DFT results

1. Rb6MgSi8 [Pa-3]: hybrid DFT (HSE06) theoretical E_g^dir 2.51 eV, theoretical band gap with SOC 2.46 eV
2. NaLiB₄O₇ (lithium sodium tetraborate) [Fdd2, No. 43]: hybrid DFT (HSE06) theoretical E_g^dir 7.87 eV